| Formula | Space group | Case | Functional | Remark | Result |
|---|---|---|---|---|---|
| the reaction Ir(EtCp)(cod)* → Ir(cyclo[CCH2CH2CHCHCH2CH2CH])(EtCp)* + H* on Ir(211) precovered with 5.5 H per nm² | - | 1.82 nm² cell, cod: 1,5-cyclooctadiene | rev-vdW-DF2 | the barrier may be far too high, as the path may not begin at the reactant's lowest pose | C-H distance in the transition state (breaking bond) 1.43 Å; magnitude of the transition state's imaginary frequency (rigid slab) 598 cm-1; net Bader charge on the adsorbate in the transition state -0.02 e; zero-point correction to the forward barrier -0.10 eV |
| twin boundary in TaN (WC-type, twin plane (33-65)) | - | - | r²SCAN | not checked against measurements; a lower structure may exist | grain boundary energy 3.365 J/m²; excess volume per area 0.81 Å |
| amorphous In-Ga oxide (In:Ga = 1:5) | - | O atom (neighbours Ga at 1.87 Å (which has 4 O), Ga at 1.93 Å (4 O), Ga at 2.01 Å (4 O); 1.69 Å from the defect) at an O vacancy (charge +2; the missing O was bonded to 3 Ga; nearest metals Ga at 1.7 Å, Ga at 2.1 Å, Ga at 2.2 Å, Ga at 2.4 Å and Ga at 3.2 Å) | r2SCAN with half a core hole | such values missed their lab check; a learned potential made the glass | shift of the onset of the O K-edge absorption (relative to the same atom without the defect) 0.07 eV; shift of the centroid of the O K-edge absorption (relative to the same atom without the defect) -0.70 eV |
| surface reaction AlH(Me-amd)(ads) → AlH(ads) + Me-amd(ads) on Al/Ru-terminated RuAl(110) | - | Me-amd: N,N'-dimethylacetamidinate | r2SCAN+rVV10//rev-vdW-DF2 | this method puts whole depositions too far uphill; the slab's lower magnetic state isn't used | reaction energy (each species adsorbed separately) 0.73 eV |
| InGaZnO4 (amorphous, low density, 5.24 g/cm³) | - | O atom (bonded to 1 In and 2 Ga; 3.37 Å from the defect) at interstitial H (charge +1; as a hydroxyl; nearest metals Ga at 2.4 Å, Ga at 2.6 Å, In at 2.8 Å, In at 3.1 Å and Zn at 3.3 Å) | LAK on r2SCAN geometries | such values missed their lab check; a learned potential made the glass; includes a lasting rearrangement of the glass | quadrupole coupling C_Q of ¹⁷O 5.32 MHz |
| hydroxylated anatase TiO2(001) slab with 4.7 terminally bound OH per nm² of surface | - | Cl atom (bonded to Zr) of intact adsorbed ZrCl4, coverage 0.78 per nm² | HSE06 ΔSCF on r2SCAN+rVV10 geometries | not checked against measurements; the real surface's full reconstruction is left out | core-level Cl 2p3/2 binding-energy shift (relative to Cl bonded to Zr in gaseous ZrCl4) -2.78 eV |
| initially bare W(110), after adding 7.1 Cl per nm² | - | one impact of a neutral 25 eV Ar atom, incident along the normal, on a line that passes 1.48 Å from Cl 1.9 Å above the top and 0.57 Å from W at the top, slab at 0 K, depths below the host's highest atom, negative above it | r2SCAN molecular dynamics | one trajectory, not a mean | gain in potential energy (at 226.2 fs) 8.82 eV |
| 4H-SiC | P63mc | P on C's site next to vanadium (V, which isn't a vacancy) on Si's site, 4H polytype, charge +1, spin 1/2, on the quasi-cubic site of C and the quasi-cubic site of Si, about Cs symmetry, nucleus: V with 4 C at 1.89 to 2.40 Å, 1 P at 2.31 Å and 1 Si at 2.63 Å, part of the defect and with the most spin | HSE | - | net spin on the atom (in its Voronoi cell) 0.980 electrons; net s spin on the atom (in its PAW sphere) 0.008 electrons; net p spin on the atom (in its PAW sphere) 0.001 electrons; net d spin on the atom (in its PAW sphere) 0.945 electrons |
| hydroxylated (-111) surface of monoclinic HfO2 with 2.3 terminal OH/nm² and 2.3 bridging OH/nm² | - | band of the rock of CH3 bonded to C (mixed with the twist of CH2 bonded to C and Ga; bend of OH bonded to Ga and Hf; 4 modes per cell) at the reacting site after the step O-H* + GaEt3 → O-GaEt2* + C2H6, 1.3 nm² cell | GGA-PBEsol | such values missed their lab check in r2SCAN+rVV10; the product may have lower forms | harmonic wavenumber (intensity-weighted mean) 923 cm-1 |
| the aqueous equilibrium [Sb(OH)6]⁻ + H4SiO4 ⇌ [Sb(H3SiO4)(OH)5]⁻ + H2O | - | ligand, in any protonation state: silicate | ωB97M-V/SMD//B3LYP-D4 with no outer waters | not checked against measurements, and ωB97M-V/SMD's mean absolute error on binding constants is 9.3 log units | log10 of the equilibrium constant at 25 °C 2.6; standard Gibbs energy of reaction at 25 °C -15.1 kJ/mol |
| Si monovacancy near the interface between HfO2 and Si(001) | - | 1.6 Å into the Si from interface 2, the lower (001) face of Si against HfO2, at a site bonded to 4 Si, Fermi level at the VBM of Si, against Si | HSE | one site in one model; includes a wider rearrangement of the stack; not checked against measurements | formation energy (charge -2) 4.27 eV |
| α-Al2O3 | R-3c | Ge on Al's site next to Ge on Al's site, charge -1, spin 1/2, about C1 symmetry, nucleus: Al with 6 O at 1.82 to 1.99 Å, 2.85 Å from the atom with the most spin | PBEsol on HSE06 geometries | this charge is never the stable one; the isotropic part lacks core polarization | isotropic ²⁷Al hyperfine coupling a -4.61 MHz; axial ²⁷Al hyperfine coupling b (A∥ = a + 2b) 0.46 MHz |
| hydroxylated α-cristobalite SiO2(101) (single silanols, 4.9 OH/nm²) | - | band of the O-H stretch of weakly hydrogen-bonded OH bonded to Hf and Si (one mode per cell) at the reacting site after the step O-HfCl3* + H2Se → O-HfCl2(SeH)* + HCl (earlier: HfCl4 binds at O-H and loses Cl as HCl), 1.6 nm² cell | HSE06-D3(BJ) | such values missed their lab check in r2SCAN+rVV10; the product may have lower forms | harmonic wavenumber 3677 cm-1 |
| loss of one Cl atom from adsorbed SiCl3I to the Co/Si-terminated CoSi2(110) surface, leaving SiCl2I* and Cl* | - | - | RPBE//rev-vdW-DF2 | not checked against measurements | reaction energy (each species adsorbed separately) -0.89 eV |
| AlN | - | N vacancy paired with a Hf atom occupying an Al lattice site, net spin 0 μB at charge +2 and 1 μB at charge +1 | HISS | the pair isn't bound at some charges; such values missed their lab check | relaxation energy (charge +2, from the geometry of charge +1) 0.78 eV; Huang Rhys factor (charge +2, from the geometry of charge +1) 15; effective phonon energy (charge +2, along the +2/+1 configuration coordinate) 44 meV; relaxation energy (charge +1, from the geometry of charge +2) 0.79 eV; Huang Rhys factor (charge +1, from the geometry of charge +2) 15; effective phonon energy (charge +1, along the +2/+1 configuration coordinate) 46 meV |
| a-InGaO (In:Ga = 1:2) | - | O atom (bonded to 1 In and 3 Ga; 2.51 Å from the defect) at an O vacancy with one H 2.7 Å away (charge -1; as H on metal; the missing O was bonded to 1 In and 2 Ga; the metals nearest to the vacant site are Ga at 0.8 Å, In at 2.3 Å, Ga at 2.8 Å, Ga at 3.2 Å and Ga at 3.5 Å) | HSE06 on r2SCAN geometries | such values missed their lab check; a learned potential made the glass; metals trap two of the electrons, and in HSE06 such forms are almost never as stable as charge +1 | quadrupole coupling C_Q of ¹⁷O 2.58 MHz |
| MoN | Pnma | interstitial V | PBEsol on r2SCAN geometries | not checked against measurements; the perfect host can distort, which makes this less sure | solution energy (against bulk V) 4.75 eV |
| pristine GaN(10-10) | - | ordered monolayer of the carboxylic acid C12H24O3 (R-COOH → RCOO* + H*, R = 11-hydroxyundecyl, H* on a surface anion), 2.43 molecules per nm², 2 per cell | BEEF-vdW on rev-vdW-DF2 geometries | this kind of calculation missed its lab check; such changes were mostly too negative | change in work function on coating (the step in the vacuum level, with no band bending) -1.31 eV |
| porous organosilicate glass (SiCOH) with two methyl groups to three Si (modelled as Si27C18O45H54) | - | reaction Si-CH3 + H2S → Si-SH + CH4 of one molecule with one Si-CH3 bond, at one 1.84 Å bond picked as typical, with the attacked Si bonded to 3 O and 1 C, and the leaving C to 3 H and 1 Si at angles of 110°, 111° and 111° to the bond, before the molecule comes | r2SCAN+rVV10 | the glass is a bond-switching model | Bader charge of the attacked Si 3.15 e; Bader charge of the leaving C -0.77 e |
| perovskite compound SrTiO3 | - | (111) film at +2% biaxial strain, space group Cc, pseudocubic axes a ≤ b ≤ c | r2SCAN+rVV10 | this method missed its lab check; functionals give different space groups; the cell is polar, so this may be a frozen ferroelectric's response; r2SCAN+rVV10 missed a lab check of how strain shifts anatase's soft mode; omits the quantum motion that keeps real SrTiO3 non-polar | soft-mode share of the ionic permittivity along a 0.14; soft-mode share of the ionic permittivity along b 0.31; soft-mode share of the ionic permittivity along c 0.31 |
| stibnite Sb2S3 | Pnma | Sc on Sb's site, on the 4c site with 5 S neighbours at a mean 2.70 Å | r2SCAN+rVV10 with HSE06 band edges | a further charge may be stable | highest stable charge 2 e; lowest stable charge -2 e |
| the aqueous conversion of [TiO(C4H6O5)(H2O)4]²⁺ (distorted octahedral, singlet, ligand bound by 1 carboxyl O, protonated at alcohol O and carboxyl O ×2) to [Ti(C4H4O5)(H2O)4]²⁺ (octahedral, singlet, ligand bound by 1 alcohol O and 1 carboxyl O, protonated at carboxyl O) | - | balanced by liquid water; ligand, in any protonation state: L-malate | ωB97M-V/SMD//B3LYP-D4 with no outer waters | not checked against measurements | standard Gibbs energy change at 25 °C -6.1 kJ/mol |
| substitutional Zr at the Ir site 0.8 Å below the Si-terminated IrSi(011) surface | - | axes b < a < c | rev-vdW-DF2 | this method missed its lab check on pure metals | substitution energy (Zr taken from solid Zr, Ir returned to solid Ir) -0.01 eV |
| GaAs | - | Ga vacancy paired with a Be atom occupying a Ga lattice site, net spin 2 μB at charge -2 and 1 μB at charge -3 | HISS | the pair isn't bound at some charges; such values missed their lab check | emission width at 0 K (electron capture at charge -2) 0.17 eV; emission width at 0 K (hole capture at charge -3) 0.09 eV |
| h-BN | P6_3/mmc | N-on-B antisite paired with a N-on-B antisite, at the measured lattice, charge 0, atom: N with 3 B at 1.44 Å, 3.1 Å from the defect | r2SCAN ΔSCF | such values missed their lab check | core-level N 1s binding-energy shift (relative to the perfect crystal) -0.23 eV; initial-state part of the N 1s shift (relative to the perfect crystal) -0.23 eV; final-state (screening) part of the N 1s shift (relative to the perfect crystal) 0.00 eV |
| amorphous CaMgSi2O6 | - | reaction Si-O + NH3 → Si-NH2 + H-O of one molecule with one Si-O bond, at one 1.68 Å bond picked as typical, with the attacked Si bonded to 4 O, and the leaving O to 2 Si and 1 Mg at angles of 96° and 126° to the bond | r2SCAN+rVV10 | a learned potential made the glass | calculated gap of the cell at Γ (before the molecule comes) 4.63 eV; calculated gap of the cell at Γ (with the molecule beside it, before it reacts) 4.52 eV; calculated gap of the cell at Γ (at the transition state) 4.48 eV; calculated gap of the cell at Γ (in the product) 4.52 eV |
| a-InZnO (In:Zn = 1:2) | - | In atom (bonded to 6 O; 3.70 Å from the defect) at interstitial H (charge +1; as a hydroxyl; nearest metals In at 2.5 Å, In at 2.5 Å, In at 2.6 Å, In at 2.7 Å and In at 3.5 Å) | r²SCAN | not checked against measurements; a learned potential made the glass; includes a lasting rearrangement of the glass; without the cell's charged background, about 0.2 eV higher per unit of positive charge; with the core hole its sign may differ | initial-state In 1s binding-energy shift (relative to its element's mean in the defect-free film) -0.07 eV; initial-state In 1s binding-energy shift (relative to the same atom without the defect) 0.12 eV |
| an O vacancy near the interface of orthorhombic Hf0.5Zr0.5O2(100) on amorphous Al2O3 | - | 2.1 Å into the orthorhombic Hf0.5Zr0.5O2 from interface 2, at a site bonded to 1 Hf + 2 Zr | HSE | one site in one model; a metastable level; this method missed its lab check | transition level above valence band of orthorhombic Hf0.5Zr0.5O2 (0/-1) 5.14 eV; transition level below conduction band of orthorhombic Hf0.5Zr0.5O2 (0/-1) 0.43 eV; transition level above valence band of amorphous Al2O3 (0/-1) 4.62 eV; transition level below conduction band of amorphous Al2O3 (0/-1) 0.81 eV; transition level above valence band of orthorhombic Hf0.5Zr0.5O2 (-1/-2) 5.04 eV; transition level below conduction band of orthorhombic Hf0.5Zr0.5O2 (-1/-2) 0.52 eV |
| AlAs | - | interstitial Br (Br_{i}) diffusion, path: the lowest for long-range travel, charge +1 | r²SCAN | not checked against measurements | migration barrier 1.24 eV; migration volume (positive if pressure raises the barrier) 4.7 Å³; slope of the migration barrier with tensile biaxial strain in the (001) plane (minimum over orientations) -70 meV/%; slope of the migration barrier with tensile biaxial strain in the (001) plane (maximum over orientations) 71 meV/%; slope of the migration barrier with tensile strain under uniaxial stress along [110] (minimum over orientations) -39 meV/%; slope of the migration barrier with tensile strain under uniaxial stress along [110] (maximum over orientations) 35 meV/% |
| rhombohedral Sb2Te3 | R-3m | interstitial Ag | HSE06 + a hydrogenic model with r2SCAN's band mass | an unsure finite-size correction; a lower state may be missing; spin-orbit coupling matters here, and is left out; less sure for a partly filled d or f shell; this method missed its lab check | transition level above valence band (+1/0) 0.47 eV; transition level below conduction band (+1/0) 0.00 eV |
| SiMe3Cl adsorbed on fluorinated bixbyite Y2O3(111), with 9.3 F per nm² | - | coverage 0.52 per nm², reacted: split into SiC3H9 (on O) and Cl (on Y), 1 Si-Cl bond opened | r2SCAN+rVV10 | not checked against measurements; one of several forms of this termination; other products may be lower | reactive adsorption energy from the gas (negative if exothermic) -1.96 eV |
| the gas-phase abstraction Rh(MeCp)(chd) + OH → Rh(cyclo[CH2CHCHCHCHCH])(MeCp) + H2O | - | chd: 1,3-cyclohexadiene | r2SCAN-D4//ωB97X-D3(BJ) | the same calculation in ωB97M-V missed its lab check on activation energies; part of the path wasn't followed, so the barrier may be higher | activation enthalpy at 298 K (from separated reactants, doublet path) -95.1 kJ/mol |